{"formula": "adsorbate-free CoSi₂(111) cut to expose an intact Si-Co-Si sandwich layer", "case": "C atom (bonded to 3 C and N; C-C 1.52 to 1.53 Å, C-N 1.55 Å) of intact adsorbed SiH2(NHtBu)2, coverage 0.91 × 10¹⁴ cm⁻²", "xc": "r²SCAN on r²SCAN+rVV10 geometries", "remark": "at best metastable, as a reacted form is lower", "Bader atomic charge q(C) in the electronic ground state [e]": 0.30, "final-state partial charge on C from Bader analysis, including the charge of the core hole [e]": -0.73, "Bader electron gain ΔN of the adsorbate in response to core ionization (overestimates the transferred charge)": 0.39}
{"formula": "one molybdenum atom on an unsupported 1H-MoS₂ monolayer with two neighbouring sulfur vacancies on the upper side", "xc": "r²SCAN+rVV10", "remark": "not checked against measurements; from below, a trap on the path costs more to leave", "activation energy for passing through the sheet from above, starting from the landing site [eV]": 2.85, "activation energy for passing through the sheet from below, starting from the landing site [eV]": 0.61}